First-principles data

Within HSE06, LaY₂Ga (Pmm2, no. 25) is found to have a computed band gap of 0.00 eV.

ZrAuAl (F4̄3m, no. 216) (under biaxial strain of +2% in the (001) plane) was studied in PET-OMat-S (machine-learned potential), where its atomic volume equals 21.5 Å3/atom.

Within r2SCAN, Pb4Ta2O9 (P63/m) (remark: without LO-TO splitting) is found to have a highest Γ-point phonon frequency of 794 cm-1.

TlCaRhI₆ (P312, no. 149) was studied in HSE06, where its formation energy per atom equals -1.00 eV per atom.